Simulation summary

r2SCAN+SOC gives a Bi atom occupying a Ti lattice site (Bi_Ti) in Ti2AlN MAX phase (site fraction 1/16) (remark: doubtful: it includes the strain energy of another functional's geometry) an energy of substitution of 5.58 eV.

HSE06+D3(BJ) gives an isolated sheet of monoclinic HfSeTe (Cm) (2-layer-thick film) (remark: doubtful: this k-mesh is coarse for a metal) an ionization potential (IP) of 5.07 eV.

GGA-PBEsol predicts that the (10-10) surface of Mg4AuZn3 (R-3m) (6.6 Å film) has a vacuum work function of 3.94 eV.

GGA-PBEsol gives the (100) surface plane of orthorhombic V4WRu (Cmmm) (6.3 Å thick) a density of electronic states g(E) within roughly 0.2 eV on either side of the Fermi level of 1.214 states/eV per atom.

r²SCAN gives the neutral Li interstitial (Li_i) in wurtzite AlAs (P6_3mc) (48-atom supercell, As-rich conditions) a defect formation energy of 0.78 eV.

WC predicts that tetragonal PdNi2S4 (I4_1/amd) has a density of electronic states g(E) within roughly 0.4 eV on either side of the Fermi level of 0.552 states/eV per atom.

r²SCAN predicts that a neutral vacancy on the N sublattice (V_N) (site 1 of 3) in trigonal Hf5ZrC3N3 (P3m1) (36-site supercell) has a density of electronic states g(E) within roughly 0.4 eV on either side of the Fermi level of 0.227 states/eV per atom.

r²SCAN predicts that a neutral O vacancy (next to 1 Fe and 1 Ta) in Ba2FeTaO6 (P4/mmm) (30-atom cell) (remark: not the ground state; doubtful: the run may have ended in a false, metastable or unconverged electronic or spin state) has a density of electronic states g(E) within roughly 0.4 eV on either side of the Fermi level of 0.157 states/eV per atom, a degree of spin polarisation around EF of -52.78 %, a net spin magnetization integrated over the cell of 12.4 μ_B and a highest spin moment of any atom of 3.723 μ_B.

MS1 predicts that a neutral vacancy on the Se sublattice (V_Se) in orthorhombic ordered PbS0.2Se0.4Te0.4 (Immm) (30-site supercell) has a calculated largest eigenvalue gap in the neighborhood of the Fermi level of 0.236 eV and a calculated occupied-unoccupied gap of 0.236 eV.

GGA-PBEsol gives a slab model of the (001) surface of Ni3Bi2Te2 (~12 Å thick, indexed on the ordered crystal's axes, outermost Bi replaced by P) a density of electronic states g(E) within roughly 0.2 eV on either side of the Fermi level of 0.687 states/eV per atom.

GGA-PBEsol predicts that tetragonal Rh2Co3 (I4/mmm) has a calculated energy gap of 0.00 eV.

HSE predicts that a neutral vacancy on the Sb sublattice (V_Sb) in orthorhombic ordered GaP0.25As0.25Sb0.5 (Pmm2) (32-atom simulation cell, with respect to the elemental phases) (remark: doubtful: it includes the strain energy of another functional's geometry) has a defect formation energy of 2.75 eV.

HSEsol gives the (111) surface plane of cubic Rb2ReCl6 (Fm-3m) (5.7 Å thick) (remark: not the ground state) an electron affinity of 3.55 eV.

GGA-PBEsol gives orthorhombic Mg2ZnS2Se (Cmc2_1) an average high-frequency dielectric constant of 4.926 and a static refractive index n(0) averaged over directions of 2.220.

vdW-DF-cx gives the (110) surface plane of cubic KHgTlTe (F-43m) (8.5 Å thick) (remark: doubtful: the cells may differ in a second way, such as a distortion that only some of them made, so their differences needn't come from the stated change) an ionization potential (IP) of 3.41 eV.

optB88-vdW gives a Ga atom occupying an Al lattice site (Ga_Al) in tetragonal La2Ni4AlP3 (P-4m2) (site fraction 1/4) (remark: doubtful: it includes the strain energy of another functional's geometry) an energy of substitution of 0.16 eV.

vdW-DF2 gives an isolated sheet of rhombohedral Li2HfCl6 (R-3) (layer number N = 1) a calculated direct gap Eg,dir of 4.381 eV.

PET-OMat-S (machine-learned potential) gives a Ti atom occupying a vanadium lattice site (Ti_V) in orthorhombic V2NbMoS8 (Imm2) (site fraction 1/4) (remark: doubtful: it includes the strain energy of another functional's geometry) an energy of substitution of -0.64 eV.

PET-OMat-S (machine-learned potential) predicts that neutral antisite Ru on the In sublattice (Ru_In) in tetragonal Ru2InSn (P4/mmm) (32-atom simulation cell, with respect to the elemental phases) has a defect formation energy of 1.33 eV.

GAM predicts that the (110) surface plane of monoclinic Nb2RuTe4 (C2/m) (10.6 Å thick) has a density of electronic states g(E) within roughly 0.2 eV on either side of the Fermi level of 0.433 states/eV per atom.

r²SCAN gives monoclinic Hf15Te10Br2 (Cm) (mid pair) a density of electronic states g(E) within roughly 0.4 eV on either side of the Fermi level of 0.489 states/eV per atom.

LDA predicts that the (010) surface of FeIr5 (Cm) (4.1 Å film) (remark: doubtful: it includes the strain energy of another functional's geometry) has a surface energy of 3.89 J m-2.

r²SCAN predicts that the (001) surface plane of monoclinic KTiPSe5 (C2/m) (13.1 Å thick) has an ionization potential (IP) of 5.78 eV.

r²SCAN gives Mn3Sn (P63/mmc) a net magnetization of 2.11 μB per atom.